Calculated properties

HSE06 on r²SCAN geometries gives an O atom (bonded to 1 In, 1 Ga and 2 Zn; 2.41 Å from the defect) at interstitial H (charge -1; as H on metal; nearest metals In at 1.9 Å, Zn at 1.9 Å, In at 2.3 Å, Ga at 3.1 Å and In at 3.3 Å) in amorphous InGaZnO4 of low density (4.75 g/cm³) (remark: such values missed their lab check; a learned potential made the glass; usually not the lowest form at this charge; includes a lasting rearrangement of the glass) a ¹⁷O quadrupole coupling constant (C_Q) of -2.68 MHz.